Calculated properties

DFT (LDA) run on MgGeN2(001) slab (P21/c), 8.3 Å thick film finished: VBM depth below vacuum = 5.00 eV
hybrid DFT (HSE06) run on ordered In0.5Al0.5P0.25Sb0.75(010) slab (Cm), 8.7 Å thick film finished: VBM depth below vacuum = 5.32 eV
MVS run on ScInSe2(11-20) slab (R3m), 3.8 Å thick film finished: VBM depth below vacuum = 5.83 eV
hybrid DFT (HSE06) run on RhClI2, 2D form finished: VBM depth below vacuum = 6.62 eV
hybrid DFT (HSE06) run on CuAlSSe(010) slab (Cc), 3.8 Å thick film finished: VBM depth below vacuum = 6.63 eV
hybrid DFT (HSE06) run on BiAsS3(001) slab (Pnma), 6.5 Å thick film finished: VBM depth below vacuum = 6.23 eV
DFT (PBEsol) run on CuNbO3 (P-1), (010) surface, 4.5 Å film finished: VBM depth below vacuum = 5.65 eV
hybrid DFT (HSE06) run on Sc2S3 (Fddd), (001) surface, 16.4 Å film finished: VBM depth below vacuum = 6.11 eV